Q: What does DFT (r2SCAN) give for the Li2TlMnBr6 (100) surface [P-1] (slab thickness = 20.8 Å)?
A: The surface energy σ is 0.1 J/m².

Q: What does hybrid DFT (HSE06) give for the TlAt (001) surface [Fm-3m] (slab thickness = 3.5 Å)?
A: The theoretical minimum vertical band gap is 2.873 eV.

Task: estimate the r²SCAN+SOC result for the cubic Rb3Bi (110) surface (slab thickness = 6.3 Å) (remark: doubtful: it includes the strain energy of another functional's geometry).
Answer: surface energy σ 0.2 J/m²

Q: What does DFT-PBEsol give for the Pd5Ni (101) surface [P4/mmm] (slab thickness = 7.9 Å)?
A: The net spin moment is 0.4 μB per atom.

Q: What does DFT (r2SCAN) give for Sn incorporated on the Ti sublattice (Sn_Ti) (site 2 of 3) in SrPb2Ti3O9 [Pm] (1 out of 6)?
A: The a is 5.674 Å, the b-axis length is 3.929 Å, the lattice constant c is 8.866 Å, the mean dopant–neighbour distance over the 5 closest atoms is 2.030 Å and the relative change in volume per atom is 0.598 %.

Task: estimate the HISS result for the Ga2SiSe (110) surface [I-42d] (slab thickness = 8.0 Å).
Answer: ionization potential (IP) 5.6 eV

Q: What does GW (G₀W₀@r²SCAN) give for the (110) surface of Rb2Te5 [C2/m] (13.5 Å film)?
A: The theoretical minimum vertical band gap is 2.081 eV.

Task: estimate the WC result for MgZr3 [Pmmn].
Answer: DOS within ~0.2 eV of E_F 0.982 states/eV per atom

Q: What does DFT (r2SCAN) give for a sheet of InSiS3?
A: The ionization potential (IP) is 6.6 eV.

Q: What does SOGGA give for the Sc6GeTe5 (010) surface [C2/m] (slab thickness = 12.2 Å)?
A: The WF is 3.3 eV.

Q: What does DFT (r2SCAN) give for In incorporated on the Ga sublattice (In_Ga) in MgAu2Ga [P63/mmc] (1 out of 8)?
A: The substitution energy is 0.2 eV.

Q: What does HISS+SOC give for Mg2Pb2Se3Te [P1]?
A: The theoretical energy band gap is 1.1 eV.